First-principles data

monoclinic HfO2 (space group P21/c), N on O's site next to S on O's site, charge +1, on the O site with 3 Hf at 2.04 to 2.14 Å, atom: S with 1 N at 1.72 Å and 5 Hf at 2.42 to 3.27 Å, part of the defect | PBEsol ΔSCF on r2SCAN geometries (remark: such values missed their lab check, which had only other elements) | S 2p core-level shift with respect to S_O in the 0 charge state 2.04 eV
alpha-quartz silica (space group P3221), gallium–sulfur complex (Ga_Si–S_O), charge +1, atom: S with 1 O at 1.65 Å, 1 Si at 2.25 Å and 1 Ga at 2.34 Å, part of the defect | r2SCAN ΔSCF (remark: such values missed their lab check, which had only other elements) | S 2p core-level shift with respect to S_O in the 0 charge state 3.82 eV | initial-state S 2p binding-energy shift with respect to the S_O defect with charge 0 4.14 eV | final-state contribution to the S 2p core-level shift relative to S on the O site in charge state 0 -0.32 eV